Simulation summary

PBEsol ΔSCF on r2SCAN+rVV10 geometries predicts that a C atom (in C12H31MoN4; bonded to 3 H and C; one of 6 alike) of reacted Mo(NtBu)2(NMe2)2 (turned into C12H31MoN4 (with H from the slab, on O)) on SiO₂ (amorphous, 4.1 surface OH per nm²) (adsorbed at a surface density of 0.34 × 10¹⁴ per cm²) (remark: its lab check passed, but had no case like this; one small patch, and a learned potential made the glass; the surface is metastable, as it has a lower form; other products may be lower) has a C 1s core ionization energy (relative to the vacuum level of the surface with no adsorbate, calibrated using one experimental peak) of 289.86 eV.
r2SCAN ΔSCF on r2SCAN+rVV10 geometries gives a C atom (bonded to H, 2 C and Ru; one of 5 alike) of intact adsorbed (2,4-dimethylpentadienyl)(ethylcyclopentadienyl)ruthenium on hydroxylated monoclinic HfO2(-111), with 2.3 terminal OH and 2.3 bridging OH per nm² (coverage 0.76 per nm²) (remark: its lab check passed, but had no case like this) a C 1s core ionization energy (relative to the vacuum level of the surface with no adsorbate, calibrated using one experimental peak) of 289.87 eV.